Calculated properties

When a B-for-Si substitution in alpha-quartz silicon dioxide (charge +1, spin 1, about C2 symmetry, nucleus: Si with 4 O at 1.59 to 1.69 Å, 1.69 Å from the atom with the most spin, mean of 2 alike) is calculated with DD-PBE0 on HSE06 geometries (remark: a lower, rearranged state exists; HSE06, which gave the structure, may spread the hole too far; the isotropic part lacks core polarization), the isotropic hyperfine constant a(²⁹Si) is 12.4 MHz and the ²⁹Si anisotropic HFCC A_aniso (A∥ = A_iso + 2A_aniso) is -0.41 MHz.
When MoO2Cl2 adsorbed on amorphous WO3 with 4.1 OH per nm² (a model of tungsten's native oxide) (1.46 nm² cell) is calculated with transition-state theory on r²SCAN+rVV10 (remark: not checked against measurements; one patch of a glass that a learned potential made), the Arrhenius activation energy Ea,des for desorption of the intact molecule, T = 250 °C is 0.65 eV, the log10 of the prefactor of molecular desorption in s⁻¹ at 250 °C is 17.0, the base-10 logarithm of the rate constant for desorption of the intact molecule in s⁻¹ at 150 °C is 9.2, the base-10 logarithm of the rate constant for desorption of the intact molecule in s⁻¹ at 250 °C is 10.7, the base-10 logarithm of the rate constant for desorption of the intact molecule in s⁻¹ at 350 °C is 11.7 and the base-10 logarithm of the rate constant for desorption of the intact molecule in s⁻¹ at 450 °C is 12.4.
When the Ge–Si bond-breaking reaction of water with Ge(SiH3)(OH)2-SiH3 (a cluster mimicking SiGe) promoted by aqueous ethane-1,2-diamine (with 3 extra explicit water molecules and 1 M etchant, via an associative route) is calculated with PBE0-D3(BJ)/SMD//B3LYP-D4 (remark: this method missed its lab check; ωB97M-V's barriers for Ge and SiGe are far above those from measured etch rates), the maximum Gibbs energy rise from the reactants or any minimum to a later transition state at 25 °C is 89.7 kJ mol⁻¹ and the per-bond log10 TST rate (rate in s⁻¹) for 1 M etchant at T = 25 °C is -2.9.
We ran PBEsol on a 3-atom ruthenium cluster adsorbed on the (2×1)-reconstructed Si(100) surface passivated by one NH2 and one H per dimer, with all NH2 aligned on one side of the row (lowest-energy configuration found, surface reaction allowed) (remark: the same calculation in r2SCAN+rVV10 missed its lab check; may include a change of the surface itself; an atom lies within the surface; it reacts with the surface, and a lower structure may well be missing) and found that its energy gain per atom on clustering of isolated adatoms (positive if clustering is favourable) is 0.45 eV, its E_f/atom, referenced to the bulk metal is 0.92 eV and its per-atom atomization energy of the supported cluster, to free atoms and the bare surface is 6.85 eV.
We ran r²SCAN-D4//ωB97X-D3(BJ) on the gas-phase DI process e⁻ + MnBr(CO)4 → 2e⁻ + MnBr(CO)3⁺ + CO (remark: not checked against measurements) and found that its thermodynamic threshold energy at 0 K is 9.53 eV.
We ran DD-r²SCAN on Se on O's site in monoclinic HfO2 (P21/c) (on the O site with 3 Hf neighbours at a mean 2.08 Å, net spin 0 μB at charge +4 and 1 μB at charge +3, in a metastable form at charge +4) (remark: it has rearranged away from the named sites; one charge is never the lowest (negative U); the host also self-traps holes; such values missed their lab check) and found that its vertical emission energy for radiative hole capture at charge state +3 is 0.22 eV and its E_opt (vertical), hole photoionization to the valence band from charge +4 is 4.14 eV.
We ran ωB97M-V//ωB97X-D3(BJ) on gaseous MoCp2(OMe) (name: bis(cyclopentadienyl)(methoxo)molybdenum) and found that its E(cation, optimized) − E(cation, neutral geometry) is -0.70 eV and its anion relaxation energy (E_relaxed − E_neutral geometry) is -0.26 eV.
When pseudomorphic copper on a bare TiN (111) surface terminated by titanium is calculated with r²SCAN+rVV10 (remark: this method missed its lab check on wetting; the slab's magnetism may be an artefact), the incremental formation energy per atom of layer 1 vs. unstrained bulk metal (negative values indicate wetting) is -0.11 eV, the layer 2 addition energy per atom, relative to the equilibrium bulk metal is 0.35 eV, the layer 3 addition energy per atom, relative to the equilibrium bulk metal is 0.41 eV, the change in surface energy on adding the first monolayer, relative to the bulk metal is -0.22 J m⁻² and the energy released per atom on forming the first monolayer from free gas-phase atoms (positive if exothermic) is 4.24 eV.
When gaseous IrF5 is calculated with PBE0-D3(BJ)//ωB97X-D3(BJ) (remark: a ground state's spin is unsure; strong spin-orbit coupling is left out), the energy of the quintet relative to the triplet is 15.9 kJ/mol.
When the gas-phase reaction TeHEt → TeH2 + C2H4 is calculated with transition-state theory on r²SCAN-D4//PBE0-D3(BJ) (remark: not checked against measurements), the log10 k∞ (s⁻¹) at 200 °C is -6.4, the log10 k∞ (s⁻¹) at 300 °C is -2.8 and the log10 k∞ (s⁻¹) at 400 °C is -0.2.
When one cobalt atom on an unsupported 1T-phase PtSe2 monolayer with one selenium vacancy on the upper side is calculated with RPBE on r²SCAN+rVV10 geometries (remark: the same calculation in r2SCAN+rVV10 missed its lab check), the maximum binding energy over all sites, relative to the free atom (positive = bound) is 3.41 eV, the energy at the penetration transition state, referenced to the free atom is -1.72 eV, the most favorable site energy, adatom on the perfect sheet as reference is -1.73 eV and the relative energy of the pass-through transition state (zero: adatom on pristine sheet) is -0.03 eV.
When TaBr5 + Al(C2H5)3 → Ta(C2H5)Br4 + Al(C2H5)2Br (gas-phase ligand exchange) is calculated with ωB97X-D3(BJ), the length of the new tantalum–carbon bond in the first reaction product is 2.14 Å, the MBO(Ta–C) for the new bond in the first product is 1.08, the Hirshfeld atomic charge of tantalum in product 1 is 0.53 e, the Al-Br distance (new bond, second product) is 2.27 Å, the Mayer bond order between the newly bonded Al and Br atoms in the second product is 1.12 and the Hirshfeld charge at the Al center of the second product is 0.54 e.
We ran HSE06 on neodymium-doped ZrO2, monoclinic P21/c polymorph, 12.5% cation-site substitution, 3.12% of O sites vacant as compensation (zero pressure, one Zr28Nd4O62 SQS) and found that its one third of the trace of the static dielectric tensor at fixed strain is 20.0, its lowest principal clamped static permittivity ε^S is 17.3, its intermediate principal value of the clamped static dielectric tensor is 20.4 and its maximum principal value of the clamped static dielectric tensor (constant strain) is 22.1.
We ran PBE0-D3(BJ)//ωB97X-D3(BJ) on the gas-phase electron-impact dissociative ionization e + RuO2F2 → RuO2F⁺ + F + 2e (remark: not checked against measurements; the double hybrid and the other functionals disagree; a ground state's spin is unsure) and found that its thermodynamic threshold energy at 0 K is 13.86 eV.
We ran HSE06 + Boltzmann transport with a constant mean free path on Sc3RhC4 (Immm) (r2SCAN structure, axes a < b < c) (remark: the same calculation in r2SCAN missed its lab check; the lattice has imaginary phonons at 295 K in one or more functionals; so anisotropic that a polycrystal's value can lie far from the mean) and found that its apparent charge-carrier density from the modulus of the mean Hall constant at 295 K is 3.97 ×10²² cm⁻³ and its Hall mobility μH at 295 K per nanometer of mean free path is 0.847 cm² V⁻¹ s⁻¹.
We ran r²SCAN-D4/SMD//B3LYP-D4 with no outer waters on the aqueous half-reaction [MoCl3(OH)(H2O)2] + H⁺ + e⁻ ⇌ [MoCl3(H2O)3] (remark: the same calculation in ωB97M-V/SMD missed its lab check; the method's mean absolute error on like measurements is 0.26 V) and found that its standard electrode potential vs SHE is 0.13 V.
We ran ωB97M-V//ωB97X-D3(BJ) on gas-phase negative ion formation via e⁻ + (SiF3)2O → SiF3OSiF2 + F⁻ (parent molecule: hexafluorodisiloxane) (remark: not checked against measurements) and found that its thermodynamic threshold energy at 0 K is 3.71 eV.
When the NO/CoSi2(111) adsorption system, bare substrate with Si-Co-Si trilayer termination (coverage 0.91 × 10¹⁴ cm⁻², molecular state) is calculated with RPBE, the minimum N-Co distance between adsorbate N and surface Co is 1.97 Å.
When a shorted capacitor of polar (Pca21) Hf0.5Zr0.5O2 (001) between Ti-ended TiN(111) electrodes (8 cation planes thick, ordered alloy, rock-salt TiN strained to fit the film, abrupt single-domain model, polarization counted from cubic fluorite, with Ti in place of all the outermost cations at its top interface, polarized toward the top interface) is calculated with PBEsol on r²SCAN+rVV10 geometries (remark: not checked against measurements; sensitive to spin; the film became distorted at an interface; the reference film became distorted at an interface), the change in conduction band offset at the top electrode relative to the stoichiometric interface is 0.14 eV.
When the reaction Ru(PhEt)(chd)* → Ru(cyclo[CH2CHCHCHCHCH])(PhEt)* + H* on Ru(0001) (PhEt: ethylbenzene, chd: 1,3-cyclohexadiene) is calculated with harmonic transition-state theory on optB88-vdW//rev-vdW-DF2 (remark: the same calculation in rev-vdW-DF2 missed its lab check on barriers), the log10 kf(200 °C) in s⁻¹ is 3.2, the log10 kf(300 °C) in s⁻¹ is 5.0, the log10 kf(400 °C) in s⁻¹ is 6.3, the log10 of the site-normalized backward rate constant in s⁻¹ at unit coverages, 300 °C is -13.5 and the log10 of the reaction probability per gas-surface collision at 300 °C is 0.0.
When polar orthorhombic (Pca21) Hf0.5Zr0.5O2 with Y on 6.25% of the cation sites and compensating vacancies on 1.56% of the O sites ((001) film at +1% biaxial strain, one quasi-random Hf15Zr15Y2O63 cell) is calculated with r²SCAN+rVV10 (remark: not checked against measurements), the theoretical energy gap (counting any defect levels) is 3.78 eV.
We ran r²SCAN+rVV10 on the reaction Si-O + NH3 → Si-NH2 + H-O of one molecule with one Si-O bond in amorphous organosilicate dielectric (SiCOH) containing one -CH3 group per silicon atom (simulated as Si22C22O33H66) (attack on Si bonded to 3 O and 1 C, cleaving one 1.63 Å bond to O that bridges 2 Si at 140°, site chosen for low TS energy) (remark: barely checked against measurements; the glass is a bond-switching model; probably about 0.2 eV too low, to judge by coupled cluster on molecules) and found that its ΔE‡ (relative to the separated gas molecule and glass) is 0.99 eV.
We ran r²SCAN+rVV10 on dysprosium-doped Hf0.5Zr0.5O2 in the polar Pca2_1 phase, Dy on 6.25% of cation sites with compensating V_O on 1.56% of O sites (stress-free, single Hf15Zr15Dy2O63 special quasirandom structure, collective polarization reversal through the nonpolar tetragonal intermediate) (remark: not checked against measurements) and found that its activation barrier for ferroelectric switching is 47.2 meV per formula unit, its total energy change on polarization reversal with the dopant configuration frozen is 17.9 meV per formula unit and its ½ΔP on switching, c-axis component is 48.8 μC/cm².
We ran r²SCAN+rVV10 on polar orthorhombic (Pca21) Hf0.5Zr0.5O2 with Er on 6.25% of the cation sites and compensating vacancies on 1.56% of the O sites (stress-free, one quasi-random Hf15Zr15Er2O63 cell, uniform polarization reversal with oxygen crossing the cation planes, through Pbcm) (remark: 4f levels left out) and found that its transition-state cell volume normalised by the number of cation sites is 33.08 Å³ and its theoretical energy gap (at the transition state) is 3.78 eV.
We ran LAK on r²SCAN geometries on a Zn atom (bonded to 5 O; to 4 O without the defect; 3.55 Å from the defect) at an O vacancy (charge +2; the missing O was bonded to 1 Ga and 3 Zn; nearest metals Zn at 2.2 Å, Zn at 2.4 Å, Ga at 2.4 Å, Zn at 2.6 Å and Ga at 3.1 Å) in a-InGaZnO (In:Ga:Zn = 1:1:4) (remark: such values missed their lab check; a learned potential made the glass) and found that its QCC C_Q for Zn-67 is -38.4 MHz.
We ran transition-state theory with Eckart tunneling on PBE0-D3(BJ)//ωB97X-D3(BJ) on the gas-phase protolysis Pt(MeCp)(CH3)3 + HN(CH3)2 → Pt(N(CH3)2)(MeCp)(CH3)2 + CH4 (remark: the same calculation in ωB97M-V missed its lab check on rates) and found that its log10 of the high-pressure-limit rate constant (cm³ molecule⁻¹ s⁻¹) at 100 °C is -38.3, its log10 of the high-pressure-limit rate constant (cm³ molecule⁻¹ s⁻¹) at 200 °C is -33.6, its log10 of the high-pressure-limit rate constant (cm³ molecule⁻¹ s⁻¹) at 300 °C is -30.4 and its log10 of the high-pressure-limit rate constant (cm³ molecule⁻¹ s⁻¹) at 400 °C is -28.1.
When H + BBr3 → HBr + BBr2 (abstraction, gas phase) is calculated with CCSD(T)//ωB97X-D3(BJ) (remark: the same calculation in ωB97M-V missed its lab check on activation energies; its basis overbinds saddles with such heavy atoms, so the barrier is probably too low), the enthalpy of the doublet transition state relative to the separated reactants at 298 K is 72.0 kJ mol⁻¹.
We ran r2SCAN on a defect pair of a N-for-Se substitution and an O-for-Se substitution in 2H-tungsten diselenide (2H polytype, at the measured lattice, charge -1, atom: O with 3 W at 2.09 Å and 1 N at 2.40 Å, part of the defect) and found that its ground-state Bader charge of O is -1.08 e.
We ran r2SCAN on Se-substituted InP (F-43m, 3.7% Se occupancy on the P site, 7.3×10²⁰ cm⁻³) (ordered doping with neutral centers, lattice parameters constrained to undoped r2SCAN+rVV10 values, excluding spin-orbit coupling) (remark: the same calculation in HSE06 missed its lab check) and found that its theoretical change in Eg with doping (host-like valence edge to host-like conduction edge) is -0.037 eV.
When an interlayer of oxygen (2.4 atoms/nm²) sandwiched between two (001) surfaces of C49-type ZrSi2 (written bottom/top, parallel close-packed rows) is calculated with r2SCAN (remark: an idealized interface), the Bader charge transfer per unit area, O (positive when the O donates electrons) is -4.0 e/nm².
We ran transition-state theory on r²SCAN+rVV10 on the reaction O-H* + Ru(EtCp)(dmpd) → O-Ru(dmpd)* + EtCpH (Ru(EtCp)(dmpd) = (2,4-dimethylpentadienyl)(ethylcyclopentadienyl)ruthenium) on Cu2O(100) with a bridging OH density of 5.6 nm⁻², as a model of the native oxide on Cu (10 Pa gas pressure, 1.43 nm² cell) (remark: this method missed its lab check on sticking probabilities; a higher saddle may lie on the way; crowded by its periodic images; with estimated vibrations) and found that its log10 of the first-order pre-exponential factor for reaction of the adsorbed species in s⁻¹ at 250 °C is 12.1 and its log10 of the surface reaction rate constant relative to the adsorbed state, k in s⁻¹, T = 250 °C is -4.6.
When the reaction MoCl5 → MoCl4* + Cl* on bare cobalt(0001) (cell footprint 0.84 nm²) is calculated with rev-vdW-DF2//r²SCAN+rVV10 (remark: not checked against measurements; its electronic state is in doubt), the annealed-surface reaction energy, separated reactants to adsorbed products is -4.76 eV.